Calculated properties

rhombohedral Nb2Cr3C4(10-17) surface (space group R-3m) by r2SCAN meta-GGA -> surface energy 1.8 J/m²
cubic RaZrO3(100) surface (space group Pm-3m) by r2SCAN meta-GGA -> surface energy 1.1 J/m²
orthorhombic CsBiMn4Te3(111) surface (space group Amm2) by r²SCAN+rVV10 -> surface energy 0.6 J/m²
hexagonal beryllium sulfide(21-30) surface (space group P63mc) by r2SCAN meta-GGA -> surface energy 0.7 J/m²